First-principles data

Q: What does r²SCAN+rVV10 give for wurtzite Al0.83Sc0.17N with Y on 4.17% of the cation sites (stress-free, one quasi-random Al38Sc8Y2N48 cell)?
A: The effective coordination number of Al is 4.0, the mean bond length of Al is 1.903 Å, the effective coordination number of Y is 4.0, the mean bond length of Y is 2.187 Å, the effective coordination number of Sc is 3.9 and the mean bond length of Sc is 2.067 Å.

Q: What does ωB97M-V//r²SCAN+rVV10 give for the reaction Si3H8(g) + H* → SiH3* + Si2H6(g) (exchange with a surface group; the molecule's Si atom gives one of its own H atoms to the leaving group, and takes the surface's) at a surface Si atom on Si(001)-(2×1)-H surface, one Ge atom located just below the surface reaction site (A = 2.36 nm² per surface cell) (remark: not checked against measurements)?
A: The adsorption energy before reaction (negative if bound) is -0.61 eV, the reaction energy (from the separated reactants to the separated products) is -0.27 eV, the reaction energy (from the separated reactants to the adsorbed products, before desorption) is -0.69 eV and the desorption energy of the gaseous product is 0.42 eV.

Task: estimate the r²SCAN+rVV10 result for a free-standing (001) slab of monoclinic (P21/c) Hf0.5Zr0.5O2 with 2 cation layers (alternating Hf and Zr planes, in-plane lattice parameters relaxed, as-cut areas used, clean surfaces) (remark: not checked against measurements).
Answer: energy of the crystal that it was cut from relative to the bulk monoclinic (P21/c) phase 0.4 meV per cation

Task: estimate the B2GP-PLYP-D3(BJ)//ωB97X-D3(BJ) result for the gas-phase dissociative electron attachment e⁻ + Ge(O)Me → GeMe + O⁻ (remark: not checked against measurements).
Answer: thermochemical threshold energy at 0 K 3.26 eV

Q: What does rev-vdW-DF2//r²SCAN+rVV10 give for HfCl4 adsorbed on a full inhibitor layer of benzenethiol (bound by PhSH → C6H5* + S* + ½ H2; 2.0 per nm²), less one molecule per cell, on clean W(110) (A = 1.48 nm² per cell) (remark: not checked against measurements)?
A: The molecular adsorption energy (negative if bound) is -2.38 eV.

Task: estimate the DFT-r2SCAN result for a Ti_Ni substitutional defect at the Σ9 (221)[1-10] symmetric tilt GB in NiAl (CsCl type) (Γ = 1/0.74 atoms/nm²) (remark: not checked against measurements; the cut leaves faces that lie above the crystal's plain ones).
Answer: Rice-Wang change in the work of separation per solute atom (negative if embrittling) (solute at its most stable site on either fracture surface) -0.90 eV, change in the work of separation per area (solute at its most stable site on either fracture surface) -0.20 J/m² and free-surface segregation energy from a substitutional site in bulk NiAl (negative if bound) (solute at its most stable site on either fracture surface) -2.14 eV

Q: What does rev-vdW-DF2//r²SCAN+rVV10 give for the reaction F(g) → F(surface) on F/Ir(111) with 11.8 F atoms nm⁻² adsorbed on the originally clean surface (surface area of 0.76 nm² per cell) (remark: r2SCAN+rVV10 missed its lab check)?
A: The mean reaction energy (from zero up to this coverage) is -3.58 eV.

Task: estimate the DFT-HSE06 result for F on O's site in amorphous In-Ga-Zn oxide (In:Ga:Zn = 4:2:3) (at an O site originally bonded to In at 2.07 Å, In at 2.10 Å, In at 2.17 Å, Fermi level at the conduction band minimum, against ½F2 and ½O2) (remark: a learned potential made the glass; not checked against measurements; one site in one model; the ion has left its site, so it's more like an interstitial near a neutral vacancy).
Answer: formation energy (charge -1) 0.21 eV

Task: estimate the PBEsol + Boltzmann transport with a constant relaxation time result for hexagonal close-packed thallium (geometry optimized at the r²SCAN level) (remark: the same calculation in r2SCAN missed its lab check on Hall coefficients for a constant mean free path).
Answer: ordinary weak-field Hall coefficient at 295 K (negative if electron-like) (field along a) -1.43 ×10⁻¹⁰ m³/C, ordinary weak-field Hall coefficient at 295 K (negative if electron-like) (field along c) -0.958 ×10⁻¹⁰ m³/C and ordinary weak-field Hall coefficient at 295 K (negative if electron-like) (averaged over directions) -1.27 ×10⁻¹⁰ m³/C

Q: What does r²SCAN-D4//ωB97X-D3(BJ) give for the gas-phase dissociative electron attachment e⁻ + CuClBr → CuBr + Cl⁻ (remark: not checked against measurements; the double hybrid and the other functionals disagree)?
A: The thermochemical threshold energy at 0 K is -0.35 eV.

Q: What does LAK on r²SCAN geometries give for an O atom (bonded to 1 Ga and 3 Zn; 3.93 Å from the defect) at an O vacancy (charge 0; the missing O was bonded to 2 In and 2 Zn; nearest metals Zn at 1.7 Å, In at 2.2 Å, In at 2.6 Å, Zn at 3.0 Å and Ga at 3.1 Å) in a-InGaZnO (In:Ga:Zn = 1:1:2) (remark: such values missed their lab check; a learned potential made the glass)?
A: The quadrupole coupling C_Q of ¹⁷O is -1.79 MHz.

Q: What does B3LYP-D4/C-PCM with no outer waters give for aqueous [Co(C6H5O)(H2O)5]⁺ (octahedral, quartet, ligand bound by 1 phenolic O; ligand, in any protonation state: phenolate)?
A: The bond length from Co to the ligand's phenolic O is 1.963 Å, the shortest bond length from Co to water is 2.136 Å and the longest bond length from Co to water is 2.178 Å.